| compound | symmetry | case | method | remark | result |
|---|---|---|---|---|---|
| Si | - | substitutional palladium, charge 0, atom: Si with 3 Si at 2.30 to 2.39 Å and 1 Pd at 2.34 Å, 2.3 Å from the defect | PBEsol ΔSCF on r²SCAN geometries | such values missed their lab check; the ground state's spin is unsure; one k-point can split like atoms by about 0.3 eV; the frozen core may make Si's shifts 10 to 20% too large | ΔEB(Si 2p) relative to the perfect crystal -0.61 eV |
| wurtzite AlN co-doped with Mg (16.7% of cation sites) and Si (16.7% of cation sites) | - | (0001) film, εxx = εyy = +1%, single SQS cell (Al32Mg8Si8N48) | r²SCAN+rVV10 | this method missed its lab check | thickness-extensional coupling factor squared, k_t² 9.0 % |
| LaIrSi3 | #107 | relaxed using the r2SCAN functional | r²SCAN + SOC + Boltzmann transport with a constant relaxation time | the same calculation in r2SCAN missed its lab check on Hall coefficients for a constant mean free path | ordinary low-field Hall coefficient RH for B ∥ a at 295 K (negative for electrons) 0.000 ×10⁻¹⁰ m³/C; RH (ordinary, B → 0, B ∥ c, T = 295 K, negative if electron-like) 1.05 ×10⁻¹⁰ m³/C; direction-averaged ordinary low-field Hall coefficient RH at 295 K (negative for electrons) 0.350 ×10⁻¹⁰ m³/C |
| clean Mo(110) | - | reaction HfCl4 → HfCl3* + Cl* at a full inhibitor layer of butylphosphonic acid (bound by BuPO3H2 → PC4H10O3* + ½ H2; 5.9 per nm²), 1.54 nm² supercell, gas pressure 10 Pa | transition-state theory on r²SCAN+rVV10 | not checked against measurements; a higher saddle may lie on the way; a product has no bond to the surface, and might desorb; an inhibitor lifts off the surface, over an unknown barrier; from a constrained structure, not a true saddle; includes a rearrangement of the surface; the inhibitors move aside, over an unknown barrier; the product can fall back, so it assumes a further step that takes 1 s; the top may be a constrained point on the way into the layer; with estimated vibrations | lg(r_net / s⁻¹) per site, competing pathways excluded, T = 150 °C -14.1; lg(r_net / s⁻¹) per site, competing pathways excluded, T = 250 °C -12.4; lg(r_net / s⁻¹) per site, competing pathways excluded, T = 350 °C -12.5 |